Simulation summary

Crystal	Symmetry	System	observed	Theory	Remark	Formation energy from the elements [eV/atom]
monoclinic NbTiS4	C2/m	-	-	BEEF-vdW	doubtful: it includes the strain energy of another functional's geometry	-1.00
monoclinic Ca2N2I	C2/c	-	-	PET-MAD-S 1.6 (machine-learned potential)	-	-1.15
monoclinic Cr2CuS4	P2/m	-	-	PET-OMat-S (machine-learned potential)	-	-0.55
Ta2MoWS8	Pmm2	-	-	r2SCAN+rVV10	doubtful: it includes the strain energy of another functional's geometry	-1.13
trigonal TiTa2Si2C5	P3m1	P3m1 ordered phase, 10% dissimilar pairs	-	OFR2	doubtful: it includes the strain energy of another functional's geometry	-0.13
tetragonal GaAu4	I-42m	-	-	PET-OMat-S (machine-learned potential)	-	-0.04
trigonal CdTlSbBr6	P312	-	-	hybrid DFT (HSE06)	-	-0.89
cubic Co4IrTa	F-43m	-	-	DFT-LDA	doubtful	-0.24
orthorhombic In2GeS	Pmn2_1	-	-	hybrid DFT (HSE06)	doubtful: it includes the strain energy of another functional's geometry	-0.23
monoclinic IrLa4SeS2	P2/m	-	-	DFT (r2SCAN)	-	-1.98
NCl	P-1	-	-	PET-OMat-S (machine-learned potential)	doubtful: it includes the strain energy of another functional's geometry	-0.18
rhombohedral TlSbSeTe	R3m	-	-	DFT (r2SCAN)	-	-0.32
tetragonal In5MnYb	P4/mmm	-	-	LAK	-	-0.29
hexagonal CuCaAs	P6_3/mmc	-	-	SCAN	doubtful: it includes the strain energy of another functional's geometry	-0.91
orthorhombic CoFe7	Pmmm	-	-	DFT-LDA	doubtful: it includes the strain energy of another functional's geometry	0.09
CsCuSe	P63/mmc	-	-	PET-OMAD-S (machine-learned potential)	-	-0.65
rutile TaO2	-	-	-	LAK	doubtful: it includes the strain energy of another functional's geometry	-2.89
orthorhombic Ba3Ge4	Immm	-	-	DFT (r2SCAN)	-	-0.64
cubic MnRb2I6	Fm-3m	-	-	optB86b-vdW	doubtful: it includes the strain energy of another functional's geometry	-1.20
In2STe2	P2/m	-	-	HSE06+D3(BJ)	doubtful: it includes the strain energy of another functional's geometry	-0.43
rhombohedral CdB2GeO6	R-3	-	-	DFT-LDA	doubtful: it includes the strain energy of another functional's geometry	-2.25
orthorhombic GaInSc2N4	Ima2	-	-	DFT (r2SCAN)	-	-1.08
SrSc2HfO6	P4/mmm	-	-	DFT (r2SCAN)	-	-3.12
orthorhombic LiNaSe	Cmme	-	-	WC	doubtful: it includes the strain energy of another functional's geometry	-0.99
tetragonal AlNi2Nb	P4/mmm	-	-	RPA@r2SCAN	-	-0.41
monoclinic CuFeCo10	Cm	-	-	DFT (r2SCAN)	doubtful: it includes the strain energy of another functional's geometry	0.05
cubic IrHfLiSi	F-43m	-	-	DFT (r2SCAN)	-	-0.91
orthorhombic UGe2	Cmmm	-	formation enthalpy = -20.9 kcal/mol (298 K)	DFT-LDA	doubtful: it includes the strain energy of another functional's geometry	-0.18
orthorhombic Sn2PdBa	Pnma	-	-	PET-MAD-S 1.6 (machine-learned potential)	-	-0.64
triclinic HgSn2Zn2Te5	P1	-	-	hybrid DFT (HSE06)	doubtful: it includes the strain energy of another functional's geometry	-0.28
Cs2NbBr4I2	I4/mmm	-	-	DFT (r2SCAN)	-	-1.55
trigonal Sn2VHfS8	P3m1	-	-	r2SCAN+D3(BJ)	-	-0.99